First-principles data

Mn2Ni2PdCu [I4/mmm] | N12 | density of states within about 0.4 eV of the Fermi energy 0.605 states/eV per atom | spin polarization ratio near the Fermi energy -21.92 % | maximum atom-resolved spin moment 3.525 μB
2H-NbS2 [P63/mmc], V substituting for Nb, 1 in 8 | r2SCAN+D3(BJ) (remark: doubtful: the cells may be in different spin or electronic states, so their differences needn't come from the stated change) | density of states within about 0.4 eV of the Fermi energy 0.368 states/eV per atom
Cu2CdSiS4 [Pmn2_1], Ta substitutional on Cd, on 1 of 4 sublattice sites | SevenNet-l3i5 (machine-learned potential) | energy of substitution 1.2 eV
Ta4CuTe4Se4 [F-43m], neutral Se-on-Te antisite, 52-atom cell | HSE06 | density of states within about 0.4 eV of the Fermi energy 0.598 states/eV per atom
Al3N2P [Cm], Ge substitutional on Al (site 5 of 6), on 1 of 36 sublattice sites | HSE06 (remark: doubtful: the cell isn't fully relaxed) | calculated max. energy gap near E_F 0.693 eV | calculated energy separation between the highest filled and lowest empty states 0.000 eV
TbHg [Pm-3m], (110) face, 5.2 Å slab | r2SCAN | density of states within about 0.2 eV of the Fermi energy 1.902 states/eV per atom | spin polarization ratio near the Fermi energy -42.93 % | maximum atom-resolved spin moment 5.879 μB
ScAlO3 (scandium aluminate) [P2_1/m], (010) face, 8.1 Å slab | r2SCAN | ionization potential 5.6 eV
Pb4SnS5 [I4/m] | LDA (remark: doubtful: it includes the strain energy of another functional's geometry) | E_f -0.6 eV atom⁻¹
PdHgRh2O6 [Cmmm], P substitutional on O (2-fold site), on 1 of 18 sublattice sites | PBEsol | density of states within about 0.4 eV of the Fermi energy 0.624 states/eV per atom
InGa4AlSb6 [P2], Te substitutional on Sb (next to 1 Al, 2 Ga and 1 In), on 1 of 24 sublattice sites | MS-PBEl (remark: doubtful: it includes the strain energy of another functional's geometry) | energy of substitution -0.1 eV
BaAu12 [C2/m], neutral vacancy on the Au sublattice (site 2 of 6), simulation box of 26 atoms | PBEsol | mean outward relaxation of the nearest neighbours around the defect -0.114 Å | largest displacement of a host atom 0.274 Å
Lu5Tl3 [P6_3/mcm], neutral interstitial O atom, 32-atom simulation cell, Tl-rich chemical potentials | MACE-MPA-0 (machine-learned potential) | energy of formation -5.9 eV
ZrCuGa [F-43m] | HSE06 | density of states within about 0.2 eV of the Fermi energy 0.073 states/eV per atom
HfV2O6 [C2/m], (110) face, 12.9 Å slab | HSE06 | calculated bandgap energy 2.8 eV
Sr2Ca2SbBiO [I4mm], (100) face, 4.8 Å slab | PBEsol | surface energy per unit area 0.8 J m⁻²
KIrF6 [R-3m], (11-20) surface, 7.6 Å film | r2SCAN | magnetic moment 0.2 μB/atom